DFT results

| Compound | Space group | Case | Theory | Remark | me* [m_e] |
|---|---|---|---|---|---|
| InGa3P3As | Cm | -1% biaxial strain in the (001) plane | LDA | - | 0.07 |
| InAlO3 | R3m | -3% biaxial strain in the (11-20) plane, other dimensions held | AM05 | - | 0.29 |
| InAl7N8 | P3m1 | - | MS2 | - | 0.47 |
| AgLi7O4 | P2/m | - | WC | - | 0.67 |
| beta-HgCu2I4 | I-42m | (100) biaxial strain, ε∥ = +2.4%, ε⊥ = 0 | r²SCAN | - | 0.25 |
| PtZrS4 | P2/m | - | r²SCAN | - | 0.45 |
| NaCl-type CaSe | - | +0.75% uniaxial strain parallel to [110] | GGA-PBE | doubtful | 0.41 |
| GaInO3 | R3c | -3% (0001) biaxial strain | GGA-PBEsol | - | 0.20 |
| GeSc2Se2Te2 | Imm2 | -3.6% strain along [001], no Poisson relaxation | GGA-PBE | - | 0.44 |
| InScY2N4 | R3m | -1.2% (11-20) biaxial strain | GGA-PBEsol | doubtful | 0.36 |
| AlGaCu2O4 | P2/m | external pressure of 10 GPa | GGA-PBE | - | 0.57 |
| TiZr2HfSe8 | P-42m | - | GGA-PBEsol | doubtful: the gap is so narrow that the bands may be inverted | 1.32 |